{"compound": "reaction 3 MoCl4(g) + SiCl4(g) + 8 H2(g) → Mo3Si(s) + 16 HCl(g)", "method": "optB88-vdW//rev-vdW-DF2", "remark": "this method missed its lab check, putting depositions too far uphill", "electronic reaction energy [eV]": 4.46, "reaction free energy with each gas at 1 bar (200 °C) [eV]": 1.98, "reaction free energy with each gas at 1 bar (300 °C) [eV]": 1.44, "reaction free energy with each gas at 1 bar (400 °C) [eV]": 0.92}
{"compound": "columbium", "space_group": "Im-3m", "system": "Zn solute–vacancy exchange jump into a neighboring Nb site, jump vector (0.5, 0.5, 0.5) in fractional coordinates, jump length 2.86 Å", "method": "PBEsol + a wind-force scattering model", "remark": "the same calculation in r2SCAN missed its lab check; its sign is often wrong in transition metals", "electron-wind coefficient K, the wind's effective charge times the resistivity (negative if pushed along the electron flow) (current along the jump) [μΩ cm]": 47}
{"compound": "Rh2Al9", "space_group": "P21/c", "system": "r²SCAN geometry, a < b < c setting", "method": "r2SCAN + SOC", "mean Fermi velocity [×10⁵ m/s]": 6.28}
{"compound": "gas-phase dissociative electron attachment e⁻ + GaCl(OiPr) → Ga(OiPr) + Cl⁻", "method": "B2GP-PLYP-D3(BJ)//ωB97X-D3(BJ)", "remark": "not checked against measurements", "thermochemical threshold energy at 0 K [eV]": -1.37}
{"compound": "α-quartz SiO2(0001) with 9.7 geminal silanols per nm²", "system": "ordered monolayer of the aminosilane C14H16F17NSi (O-H* + R-SiMe2(NMe2) → O-SiMe2R* + HNMe2, R = 1H,1H,2H,2H-perfluorodecyl), 2.44 molecules per nm², 2 per cell", "method": "r2SCAN+rVV10 on rev-vdW-DF2 geometries", "remark": "not checked against measurements", "reaction energy per molecule (from the uncoated surface and the gas, negative if favourable) [eV]": -1.23}
{"compound": "the aqueous oxidation of the Si-Si bond of Si(SiH3)2(OH)-SiH3 (a cluster model of silicon) by HO2⁻", "system": "3 further explicit waters, etchant at 1 mol/L, multistep oxidation", "method": "ωB97M-V/C-PCM//B3LYP-D4", "remark": "this method missed its lab check", "Gibbs energy barrier at 25 °C (largest rise from the reactants or any minimum reached first) [kJ/mol]": 30.5, "log10 of the Eyring rate per bond in s⁻¹ (25 °C, 1 mol/L of etchant)": 7.4}
{"compound": "3C-SiC (space group F-43m) doped with 1.5×10²¹ cm⁻³ Bi occupying 3.12% of the C sites", "system": "neutral dopants arranged periodically, fixed undoped r2SCAN cell, without spin-orbit interaction", "method": "HSE06 on r2SCAN geometries", "remark": "not checked against measurements; the valence band edge is ill-defined", "calculated mean energy of the Bi p level in the gap (above the valence band edge) [eV]": 0.52, "calculated bottom of the Bi p level in the gap (above the valence band edge) [eV]": 0.52, "calculated top of the Bi p level in the gap (above the valence band edge) [eV]": 0.52, "filling of the Bi p level in the gap [%]": 100, "share on Bi of the Bi p level in the gap [%]": 28}
{"compound": "low-density a-InGaZnO4 model with ρ = 5.24 g·cm⁻³", "system": "O atom (bonded to 1 In, 2 Ga and 1 Zn; 3.80 Å from the defect) at an O vacancy holding one H (charge -1; as H on metal; the missing O was bonded to 1 Ga and 2 Zn; nearest metals Zn at 1.3 Å, Zn at 1.6 Å, Ga at 1.7 Å, In at 3.1 Å and Zn at 3.5 Å)", "method": "r²SCAN", "remark": "such values missed their lab check; a learned potential made the glass; metals trap two of the electrons, and in HSE06 such forms are almost never as stable as charge +1", "quadrupole coupling C_Q of ¹⁷O [MHz]": -1.84, "field-gradient asymmetry η": 0.46}
{"compound": "β-Si3N4(0001) with 6.0 NH2 and 6.0 NH per nm²", "system": "band of the N-H stretch of NH bonded to two Si (one mode per cell) at the reacting site after the step N-H* + MoCl5 → N-MoCl4* + HCl, 1.5 nm² cell", "method": "rev-vdW-DF2", "remark": "not checked against measurements; the product may have lower forms", "infrared intensity (per cell, field normal to the surface) [km/mol]": 22}
{"compound": "gas-phase reaction TiI2 → TiI + I", "method": "ωB97M-V//PBE0-D3(BJ)", "remark": "unsure, as CCSD(T) disagrees", "bond dissociation enthalpy at 298 K [kJ/mol]": 333.9, "Gibbs energy of reaction at 298 K and 1 bar [kJ/mol]": 298, "Gibbs energy of reaction at 500 K and 1 bar [kJ/mol]": 272, "Gibbs energy of reaction at 700 K and 1 bar [kJ/mol]": 246}
{"compound": "bilayer of WSSe (S-W-Se from the bottom) on WSSe (Se-W-S from the bottom) sliding from AbA BcB to AbA CaC stacking", "system": "stacking sequence read from the bottom up, capital letters denote anions", "method": "rev-vdW-DF2", "remark": "the same calculation in r2SCAN+rVV10 missed its lab check; sensitive to the choice of valence shells", "width of a shear domain wall (Frenkel-Kontorova model) [nm]": 4.03}
{"compound": "Zr5Sn3B", "space_group": "P63/mcm", "system": "r2SCAN structure", "method": "r2SCAN + SOC + Boltzmann transport with a constant mean free path", "remark": "not checked against measurements", "transverse orbital magnetoresistance Δρ/ρ (averaged over three axes, with field times mean free path at 100 T nm) [%]": 3.7, "transverse orbital magnetoresistance Δρ/ρ (averaged over three axes, with field times mean free path at 1000 T nm) [%]": 64, "longitudinal orbital magnetoresistance Δρ/ρ (averaged over three axes, with field times mean free path at 100 T nm) [%]": 1.5, "longitudinal orbital magnetoresistance Δρ/ρ (averaged over three axes, with field times mean free path at 1000 T nm) [%]": 17}
{"compound": "lone cobalt adatom on suspended monolayer graphene with a single C vacancy whose 3 bordering atoms are all nitrogen substitutionals", "system": "at the relaxed adatom position", "method": "r2SCAN+rVV10", "remark": "the spin state depends on the k-mesh", "Hirshfeld moment of Co [μB]": 1.99, "net spin moment [μB]": 2}
{"compound": "amorphous SiCN:H dielectric whose H atomic fraction is 21% (represented by Si46N32C26H28)", "system": "one N2 molecule, bottleneck of one supercell, Si11C5N6 ring, centered 1.77 Å from the nearest atom of the pristine host, shortest guest–host distance 2.08 Å for N···H", "method": "rev-vdW-DF2 on r2SCAN+rVV10 geometries", "remark": "not checked against measurements; the glass is a bond-switching model; for the intact gas, which may also react with the glass; counted from a lower form of the glass; the top is approximate, as no saddle converged", "barrier to diffusion (highest point of the easiest path through the glass, relative to the lowest site) [eV]": 0.92}
{"compound": "wz-AlN:Mg,Si with 8.33% Mg and 8.33% Si as percentages of all cation sites", "system": "(0001) film, +3% epitaxial strain, one Al40Mg4Si4N48 SQS supercell", "method": "r2SCAN+rVV10", "effective coordination number of N": 3.8, "mean bond length of N [Å]": 1.906}
{"compound": "bilayer-stepped 4H-SiC(000-1), otherwise H-saturated", "system": "reaction SiCl4(g) → SiCl3* + Cl* (dissociative adsorption; SiCl3 goes to the C atom and Cl to the Si atom) at an atom of a step's edge and the lower terrace's nearest (bare Si and bare C), lateral cell area of 2.62 nm²", "method": "rev-vdW-DF2//r2SCAN+rVV10", "remark": "not checked against measurements", "adsorption energy before reaction (negative if bound) [eV]": -0.39, "reaction energy (from the separated reactants to the product) [eV]": -1.27}
{"compound": "gaseous RuF(CO)4⁻", "system": "singlet, anion of: tetracarbonylfluororuthenium", "method": "ωB97X-D3(BJ)", "zero-point energy [eV]": 0.930}
{"compound": "CH overlayer on the Si-terminated (011) face of PtSi (b < a < c axis setting)", "system": "lateral cell area: 1.58 nm²", "method": "rev-vdW-DF2", "remark": "not checked against measurements; the surface itself rearranges; the thin slab's top layer has slid", "mean formation energy per adsorbate (10.8 per nm², against CH4(g) and H2(g)) [eV]": 2.02}
{"compound": "one gold atom on a free-standing, defect-free hexagonal BN monolayer", "method": "rev-vdW-DF2 on r2SCAN+rVV10 geometries", "remark": "the same calculation in r2SCAN+rVV10 missed its lab check", "binding energy (at its deepest site, against the free atom, positive if bound) [eV]": 0.37, "energy relative to the free atom (at the transition state for passing through) [eV]": 7.51}
{"compound": "*SiH3Cl → *SiH3 + *Cl on C54-TiSi2(111) (Si-terminated)", "method": "harmonic transition-state theory on optB88-vdW//rev-vdW-DF2", "remark": "the same calculation in rev-vdW-DF2 missed its lab check on barriers", "log10 of the backward rate constant in s⁻¹ (300 °C, per site at unit coverages)": 6.8, "log10 of the reaction probability per collision from the gas (300 °C)": -4.2}
{"compound": "aminated monoclinic HfO2(001), with 3.8 bridging NH2 and 3.8 bridging OH per nm²", "system": "reaction N-H* + SiMe3(NMe2) → N-SiMe3* + HNMe2 (first ligand exchange), lateral cell area of 1.06 nm²", "method": "r2SCAN+rVV10", "Bader charge of the reacting H atom at the transition state [e]": 0.50, "Bader charge of the reacting Si atom at the transition state [e]": 2.93}
{"compound": "unimolecular decomposition NbF5(AsH3)⁻ → F⁻ + NbF4(AsH3) in vacuum", "method": "ωB97M-V//ωB97X-D3(BJ)", "remark": "not checked against measurements", "dissociation energy at 0 K [eV]": 3.70}
{"compound": "Pca2₁ ZrO2 with La on 6.25% and Nb on 6.25% of the cation sites", "system": "zero stress, single Zr28La2Nb2O64 SQS, homogeneous polarization switching via Pbcm, O ions crossing the cation planes", "method": "HSE06 on r2SCAN+rVV10 geometries", "calculated band gap (at the transition state) [eV]": 4.69}
{"compound": "16-formula-unit anatase TiO2 cell containing 1 substitutional Ca_Ti and 2 interstitial H_i", "system": "minimum-energy configuration among those examined, symmetry C2, at zero applied stress, ideal anatase axes ordered a ≤ b", "method": "PBEsol", "remark": "not checked against measurements; includes local shifts around the defects", "mean polar displacement of Ti along a [Å]": 0.009, "mean polar displacement of Ti along b [Å]": 0.009, "mean polar displacement of Ti along c [Å]": 0.000, "ionic polarization from formal charges [μC/cm²]": 0.5}